Simulation summary

compound	symmetry	functional	formation energy [eV per atom]	measured
Pt2TiGe	I4/mmm, No. 139	r2SCAN	-0.71	-
InGa3Sb4	C2	r2SCAN+rVV10	-0.20	-
Zn3NiS5	Cmc2_1, No. 36	r2SCAN+rVV10	-0.73	-
CuFeO2	I-4m2	HSE06	-1.22	CuFeO2 (R-3m): formation enthalpy = -127.3 kcal/mol, or -1.38 eV/atom (single crystal, 298 K)
CuIr2O5	P2/m, No. 10	r2SCAN	-0.85	-
Ni3Mo2N4	P-31m, No. 162	r2SCAN	-0.16	-
IrWSe5	P2_1/m, No. 11	r2SCAN+rVV10	-0.29	-
Bi2CoO5	C2/m	r2SCAN+U+rVV10	-1.14	-